First-principles data

When AgHg2ITe2 in Imm2 is calculated with HSE06 with spin-orbit coupling, the fraction of the CBM spin texture along a single axis (HSE06) is 64 %, the HSE06 spin-splitting energy ΔE at the CBM is 13 meV, the Eg (HSE06+SOC) is 0.73 eV, the single-axis spin fraction at the valence band edge in HSE06 is 98 %, the spin splitting at the top of the valence band with the HSE06 hybrid functional is 5 meV and the Rashba spin-orbit coupling parameter at the bottom of the conduction band in HSE06 is 0.70 eV Å.